K2YScO4 [P2/c]; r2SCAN, of the electrons alone, at long wavelengths; RI 1.863; double refraction 0.151
triclinic LiZnI5 (lithium zinc iodide) [#1]; r2SCAN, of the electrons alone; RI 2.080
rhombohedral Li2YIO6 [#148]; r2SCAN, of the electrons alone, at long wavelengths; RI 1.843; double refraction 0.029
monoclinic Na3Al(PO4)2 [#15]; r2SCAN, of the electrons alone, at long wavelengths; RI 1.583; double refraction 0.018